| crystal | system | method | remark | initial-state Zn 1s core-level binding energy shift relative to the Zn average in the defect-free film [eV] | initial-state ΔBE(Zn 1s) vs. the same atom without the defect [eV] |
|---|---|---|---|---|---|
| amorphous InGaZnO4 | Zn atom (bonded to 4 O; 3.80 Å from the defect) at an O vacancy holding one H (charge -1; as H on metal; the missing O was bonded to 1 In, 1 Ga and 1 Zn; nearest metals In at 1.6 Å, Ga at 1.7 Å, Zn at 2.5 Å, Zn at 2.7 Å and Ga at 3.7 Å) | DFT-r2SCAN | not checked against measurements; a learned potential made the glass; metals trap two of the electrons, and in HSE06 such forms are almost never as stable as charge +1; without the cell's charged background, about 0.2 eV higher per unit of positive charge; with the core hole its sign may differ | 0.07 | 0.06 |
| amorphous ternary oxide containing gallium and zinc in a mole ratio of 1 to 2 | Zn atom (bonded to 4 O; 2.45 Å from the defect) at an O vacancy holding one H (charge +1; as H on metal; the missing O was bonded to 2 Ga and 2 Zn; nearest metals Ga at 1.7 Å, Zn at 2.5 Å, Zn at 2.7 Å, Zn at 3.4 Å and Ga at 3.6 Å) | DFT-r2SCAN | not checked against measurements; a learned potential made the glass; includes a lasting rearrangement of the glass; without the cell's charged background, about 0.2 eV higher per unit of positive charge; with the core hole its sign may differ | -0.14 | -0.09 |
| amorphous ternary oxide containing indium and zinc in a mole ratio of 1 to 5 | Zn atom (bonded to 3 O; to 4 O without the defect; 1.66 Å from the defect) at an O vacancy (charge 0; the missing O was bonded to 4 Zn; nearest metals Zn at 1.4 Å, Zn at 1.7 Å, Zn at 2.1 Å, Zn at 2.5 Å and Zn at 3.6 Å) | DFT-r2SCAN | not checked against measurements; a learned potential made the glass; with the core hole its sign may differ | 1.23 | 0.95 |
| amorphous mixed oxide of indium, gallium and zinc in the atomic proportions 2:1:1 | Zn atom (bonded to 4 O; 3.66 Å from the defect) at an O vacancy holding one H (charge -1; as H on metal; the missing O was bonded to 1 In and 2 Ga; nearest metals Ga at 1.9 Å, In at 2.0 Å, Ga at 2.7 Å, Zn at 3.1 Å and Zn at 3.3 Å) | DFT-r2SCAN | not checked against measurements; a learned potential made the glass; it may ionize in a larger cell; metals trap two of the electrons, and in HSE06 such forms are almost never as stable as charge +1; without the cell's charged background, about 0.2 eV higher per unit of positive charge; with the core hole its sign may differ | 0.14 | 0.14 |
| amorphous mixed oxide of indium, gallium and zinc in the atomic proportions 5:1:6 | Zn atom (bonded to 4 O; 2.78 Å from the defect) at interstitial H (charge +1; as a hydroxyl; nearest metals In at 2.5 Å, In at 2.7 Å, In at 2.7 Å, Zn at 2.8 Å and Zn at 3.0 Å) | DFT-r2SCAN | not checked against measurements; a learned potential made the glass; without the cell's charged background, about 0.2 eV higher per unit of positive charge; with the core hole its sign may differ | -0.17 | -0.08 |
| amorphous In-Ga-Zn oxide (In:Ga:Zn = 1:1:4) | Zn atom (bonded to 4 O; 3.49 Å from the defect) at interstitial H (charge -1; as a hydroxyl; nearest metals Zn at 2.4 Å, Zn at 2.5 Å, Ga at 2.5 Å, Ga at 2.8 Å and In at 3.2 Å) | DFT-r2SCAN | not checked against measurements; a learned potential made the glass; it may ionize in a larger cell; metals trap two of the electrons, and in HSE06 such forms are almost never as stable as charge +1; includes a lasting rearrangement of the glass; without the cell's charged background, about 0.2 eV higher per unit of positive charge; with the core hole its sign may differ | 0.18 | 0.11 |
| amorphous In-Ga-Zn oxide (In:Ga:Zn = 5:1:3) | Zn atom (neighbours O at 1.87, 2.02 and 2.31 Å; H at 1.60 Å; nearest metal Zn at 2.88 Å; 1.6 Å from the defect) at an O vacancy holding one H (charge +1; as H on metal; the missing O was bonded to 3 In and 1 Zn; nearest metals Zn at 1.8 Å, In at 2.2 Å, In at 2.3 Å, In at 2.5 Å and In at 3.6 Å) | DFT-r2SCAN | not checked against measurements; a learned potential made the glass; without the cell's charged background, about 0.2 eV higher per unit of positive charge; with the core hole its sign may differ | 1.22 | 0.63 |
| amorphous In-Ga-Zn oxide (In:Ga:Zn = 2:1:2) | Zn atom (neighbours O at 1.92, 1.94 and 1.96 Å; H at 1.72 Å; nearest metal Zn at 2.87 Å; 1.72 Å from the defect) at an O vacancy holding one H (charge +1; as H on metal; the missing O was bonded to 2 In and 2 Zn; nearest metals Zn at 1.8 Å, Zn at 1.9 Å, In at 2.2 Å, In at 2.6 Å and Ga at 3.4 Å) | DFT-r2SCAN | not checked against measurements; a learned potential made the glass; without the cell's charged background, about 0.2 eV higher per unit of positive charge; with the core hole its sign may differ | 0.78 | 0.91 |
| amorphous In-Zn oxide (In:Zn = 1:3) | Zn atom (bonded to 4 O; 3.69 Å from the defect) at interstitial H (charge -1; as a hydroxyl; nearest metals In at 2.3 Å, Zn at 2.4 Å, Zn at 2.6 Å, In at 2.7 Å and Zn at 2.7 Å) | DFT-r2SCAN | not checked against measurements; a learned potential made the glass; it may ionize in a larger cell; metals trap two of the electrons, and in HSE06 such forms are almost never as stable as charge +1; without the cell's charged background, about 0.2 eV higher per unit of positive charge; with the core hole its sign may differ | 0.23 | 0.18 |
| amorphous ternary oxide containing indium and zinc in a mole ratio of 1 to 1 | Zn atom (bonded to 4 O; 3.33 Å from the defect) at interstitial H (charge -1; as H on metal; nearest metals Zn at 1.7 Å, Zn at 1.8 Å, In at 2.2 Å, Zn at 3.3 Å and Zn at 3.3 Å) | DFT-r2SCAN | not checked against measurements; a learned potential made the glass; usually not the lowest form at this charge; includes a lasting rearrangement of the glass; without the cell's charged background, about 0.2 eV higher per unit of positive charge; with the core hole its sign may differ | -0.28 | -0.10 |
| amorphous ternary oxide containing gallium and zinc in a mole ratio of 1 to 1 | Zn atom (bonded to 5 O; to 4 O without the defect; 2.44 Å from the defect) at interstitial H (charge -1; as a hydroxyl; nearest metals Ga at 2.4 Å, Zn at 2.4 Å, Ga at 2.7 Å, Ga at 2.8 Å and Ga at 2.8 Å) | DFT-r2SCAN | not checked against measurements; a learned potential made the glass; metals trap two of the electrons, and in HSE06 such forms are almost never as stable as charge +1; includes a lasting rearrangement of the glass; without the cell's charged background, about 0.2 eV higher per unit of positive charge; with the core hole its sign may differ | 0.14 | -0.24 |
| amorphous mixed oxide of indium, gallium and zinc in the atomic proportions 2:3:1 | Zn atom (bonded to 5 O; 2.51 Å from the defect) at interstitial H (charge -1; as a hydroxyl; nearest metals Zn at 2.5 Å, Ga at 2.5 Å, Ga at 2.6 Å, Ga at 2.8 Å and Ga at 3.2 Å) | DFT-r2SCAN | not checked against measurements; a learned potential made the glass; metals trap two of the electrons, and in HSE06 such forms are almost never as stable as charge +1; without the cell's charged background, about 0.2 eV higher per unit of positive charge; with the core hole its sign may differ | -0.11 | 0.35 |